Q: What does HSE06 give for tetragonal Lu2MnIr4As3 (P-4m2, tetragonal) (keeping the La2MnIr4As3 lattice)?
A: The density of electronic states g(E) within roughly 0.2 eV on either side of the Fermi level is 0.344 states/eV per atom, the spin polarisation near the Fermi level is -31.84 % and the maximum site-projected spin moment is 3.859 μB.

Task: estimate the r²SCAN result for tetragonal Zn6IrPt (P4/mmm, tetragonal).
Answer: density of electronic states g(E) within roughly 0.2 eV on either side of the Fermi level 0.264 states/eV per atom

Task: estimate the HSE06 result for orthorhombic In2BSbAs2 (Imm2, orthorhombic) (uniaxially strained by +1% along [100], zero transverse strain).
Answer: density of electronic states g(E) within roughly 0.2 eV on either side of the Fermi level 0.044 states/eV per atom

Q: What does PBEsol give for InSb (C2/m)?
A: The density of electronic states g(E) within roughly 0.2 eV on either side of the Fermi level is 0.545 states/eV per atom and the average Fermi velocity is 11.01 10⁵ m/s.

Task: estimate the PBEsol+SOC result for tetragonal Ca2Li5Al2 (P4/mmm, tetragonal) (remark: doubtful).
Answer: density of electronic states g(E) within roughly 0.2 eV on either side of the Fermi level 0.519 states/eV per atom

Q: What does rev-vdW-DF2 give for tetragonal TiNbTe (P4/nmm, tetragonal)?
A: The density of electronic states g(E) within roughly 0.2 eV on either side of the Fermi level is 0.828 states/eV per atom.

Q: What does LDA give for cubic Sn3InN (Pm-3m, cubic)?
A: The density of electronic states g(E) within roughly 0.2 eV on either side of the Fermi level is 0.529 states/eV per atom.

Task: estimate the AM05 result for tetragonal Y2IrZn (P4/mmm, tetragonal).
Answer: density of electronic states g(E) within roughly 0.2 eV on either side of the Fermi level 0.623 states/eV per atom